DFT results

- LaPd2RhSn3Y2 (010) surface [Amm2, #38], slab thickness = 12.9 Å: AM05 work function φ 2.81 eV
- Hf3N2O3 [Cmc21], C substituting for N (3-fold site), 1 in 8: PBEsol substitution energy 4.80 eV
- Ge11Si [Pm], neutral Si vacancy, 48-atom cell: GFN1-xTB (tight binding) calculated E_LUMO − E_HOMO 0.000 eV
- AuBi6Pd [R-3, #148]: PET-OMAD-S (machine-learned potential) second-order elastic constant C44 12.53 GPa, Poisson's ratio (Hill) 0.421, longitudinal sound velocity vl (polycrystalline) 2.493 km/s, transverse acoustic velocity vT in polycrystalline form 0.922 km/s, elastic Debye temperature θD 103.2 K